Simulation summary

BaMgSr2 (space group No. 12), neutral antisite strontium on the barium sublattice (SrBa), 32-atom cell
functional: DFT-PBEsol
density of states within about 0.4 eV of the Fermi level: 1.181 states/eV per atom

As2Ga4PSb (space group No. 156), tin-on-antimony substitution (SnSb) (site 1 of 2), 1 in 6
functional: MACE-MPA-0 (machine-learned potential)
substitution energy: 0.52 eV

ordered Mg0.5Hg0.5S (space group No. 166)
functional: DFT-PBEsol
remark: without LO-TO splitting
top optical phonon: 381 cm⁻¹

I2PdTe (space group No. 11), two-dimensional structure, 1 layer
functional: HSE06+D3(BJ)
ionization potential: 6.17 eV

Mg3La2Pd2 (space group C2/m), (100) surface, 14.4 Å film
functional: DFT-r2SCAN
work function: 2.90 eV

Mo5NbW6 (space group No. 71), neutral hydrogen interstitial (H_i), 24-atom cell, from the pure elements
functional: DFT-r2SCAN
defect formation energy: 0.51 eV

Ca4LaSTe7Y3 (space group No. 1), close pair
functional: r2SCAN+SOC
density of states within about 0.4 eV of the Fermi level: 0.411 states/eV per atom

N2Sc4Se3 (space group No. 12), (010) slab, 7.3 Å film
functional: DFT (LDA)
ionization potential: 5.08 eV

Cd2HgSe2Te (space group No. 156), (11-20) slab, 8.8 Å film
functional: r2SCAN+D3(BJ)
electron affinity: 4.16 eV

aluminum antimonide (space group No. 136), (110) slab, 13.3 Å film
functional: DFT-r2SCAN
computed band gap: 0.94 eV
experiment: bulk AlSb (F-43m): band gap = 1.65 eV (indirect)

SrCu3O4 (space group Pm-3n), neutral F interstitial, 32-atom cell
functional: DFT-HSE06
density of states within about 0.4 eV of the Fermi level: 0.289 states/eV per atom

C3PZr4 (space group No. 166), (11-20) slab, 8.4 Å film
functional: DFT-r2SCAN
density of states within about 0.2 eV of the Fermi level: 0.283 states/eV per atom

Cd3Mg3O8Zn2 (space group No. 38), neutral antisite magnesium on the cadmium sublattice (MgCd) (site 2 of 2), 32-atom cell
functional: DFT-HSE06
computed widest gap near the Fermi level: 2.145 eV
computed gap between filled and empty levels: 2.145 eV

Br6Na3Sm (space group No. 148), (11-20) slab, 3.7 Å film
functional: PBEsol+SOC
electron affinity: 5.94 eV

NbSn2 (space group No. 140), (101) slab, 8.6 Å film
functional: DFT (LDA)
density of states within about 0.2 eV of the Fermi level: 0.618 states/eV per atom

CdSSe5Zn5 (space group No. 156), indium-on-zinc substitution (InZn) (site 1 of 5), 1 in 15
functional: DD-r2SCANH
remark: doubtful
net spin moment of the cell: 0.500 μB
largest spin moment on one atom: 0.150 μB

La2Cu3Ga6 (space group P-62m)
functional: DFT-PBEsol
bulk modulus: 87 GPa

ScGaIn2N4 (space group Pm)
functional: DFT-PBEsol
remark: doubtful
mean electronic relative permittivity: 7.097
long-wavelength refractive index (mean over directions): 2.664

Cd2Mg3Se6Zn (space group No. 156), arsenic-on-selenium substitution (AsSe) (next to 1 Mg and 3 Zn), 1 in 24
functional: r2SCAN+D3(BJ)
net spin moment of the cell: 1 μB
largest spin moment on one atom: 0.360 μB

Hf2SSi2Te (space group No. 99)
functional: PET-OMat-S (machine-learned potential)
energy of mixing from HfSiS and HfSiTe in the P4/nmm structure: 37.20 meV/atom

PtS4Se4Sn3 (space group No. 1)
functional: r2SCAN+D3(BJ)
lattice constant a: 3.713 Å
lattice constant b: 6.416 Å
lattice constant c: 12.46 Å

Cu2S3Zr, selenium-on-sulfur substitution (SeS) (next to 2 Cu and 2 Zr) in a sheet, 1 in 18
functional: DFT-r2SCAN
electron affinity: 4.62 eV

DyPd2Sn (space group Fm-3m), Ga substituting for Sn, 1 in 8
functional: DFT-r2SCAN
largest spin moment on one atom: 4.820 μB

B6MoZr2 (space group No. 191), titanium-on-zirconium substitution (TiZr), 1 in 12
functional: DFT-HSE06
density of states within about 0.4 eV of the Fermi level: 0.248 states/eV per atom
spin polarisation near the Fermi level: 0.98 %
largest spin moment on one atom: 0.569 μB

C2N4Si (space group No. 224), silver-on-silicon substitution (AgSi), 1 in 4
functional: DFT-PBEsol
net spin moment of the cell: 0.926 μB
largest spin moment on one atom: 0.066 μB

AlCu2GaTe4 (space group No. 121), neutral vacancy on the tellurium sublattice (VTe), 32-atom cell
functional: DFT-PBEsol
computed gap between filled and empty levels: 0.143 eV

ordered PbS0.4Se0.6 (space group No. 71), (001) slab, 10.6 Å film
functional: r2SCAN+SOC
surface energy: 0.49 J/m²

Al (space group I4/mmm)
functional: LAK
density of states within about 0.4 eV of the Fermi level: 0.330 states/eV per atom

BaCaIr2N2 (space group No. 115), neutral vacancy on the iridium sublattice (VIr), 24-atom cell
functional: DFT-PBEsol
density of states within about 0.4 eV of the Fermi level: 0.281 states/eV per atom

YScPt4Al2 (space group P-6m2), Ge substituting for Al, 1 in 8
functional: DFT-r2SCAN
substitution energy: 0.90 eV

Ti2NbCN2 (space group I4/mmm)
functional: r2SCAN+D3(BJ)-ATM
density of states within about 0.2 eV of the Fermi level: 0.340 states/eV per atom

AsSc5Se5 (space group No. 12), (010) slab, 8.1 Å film
functional: DFT-PBEsol
density of states within about 0.2 eV of the Fermi level: 0.316 states/eV per atom